{"formula": "Ge2SSe", "sg": "Pmn21", "case": "neutral Se-on-S antisite (site 1 of 2), 32-atom cell", "xc": "rev-vdW-DF2", "average outward relaxation of the first-neighbor shell around the defect [Å]": 0.084, "largest displacement of a host atom [Å]": 0.088}
{"formula": "rock-salt ZnO", "sg": "Fm-3m", "case": "Al substituting for Zn, 1 in 16", "xc": "LDA", "computed maximum gap around the Fermi energy [eV]": 0.697, "computed gap between the highest occupied and lowest unoccupied levels [eV]": 0.000, "experiment": "undoped ZnO (wurtzite, P63mc): band gap 3.2 eV"}
{"formula": "In2GaPAs2", "sg": "P3m1, #156", "case": "In-site Si (next to 3 As and 1 P), 1 in 8", "xc": "PBE+D3(BJ)", "computed gap between the highest occupied and lowest unoccupied levels [eV]": 0.000}
{"formula": "GST-124", "sg": "R3m, #160", "case": "sheet, 1 layer", "xc": "rev-vdW-DF2", "computed bandgap [eV]": 0.40}
{"formula": "AgIn", "case": "(100) film, about 7 Å thick (on the ordered crystal's own axes)", "xc": "r2SCAN+rVV10", "electronic density of states near the Fermi level (within about 0.2 eV) [states/eV per atom]": 0.356}
{"formula": "gamma-TiCu", "case": "neutral Ti vacancy, 32-atom cell", "xc": "PBE", "remark": "doubtful: the result may have an error that comes from the set-up or the analysis", "average outward relaxation of the first-neighbor shell around the defect [Å]": -0.067}
{"formula": "SrGaAl", "sg": "P-6m2", "xc": "PBEsol", "lattice parameter a [Å]": 4.367, "c [Å]": 4.721}
{"formula": "MnO", "case": "(001) film, about 11 Å thick, with Mg for the outermost Mn", "xc": "PBEsol", "electronic density of states near the Fermi level (within about 0.2 eV) [states/eV per atom]": 0.315, "spin polarisation near the Fermi level [%]": 37.47, "maximum site-projected spin moment [Bohr magnetons]": 4.218}